First-principles data

Formula & Theory & Remark & Activation barrier from the separately adsorbed reactants [eV] \\
\hline
surface step MoF₅* + SiI₃* → MoF₄* + SiFI₃* at Si-terminated MoSi₂(10-11) in its hexagonal phase & r²SCAN+rVV10//rev-vdW-DF2 & the same calculation in rev-vdW-DF2 missed its lab check; the surface itself rearranges; an adsorbate has partly split; the path's real top is probably higher; only an estimate, as no saddle converged & 2.38 \\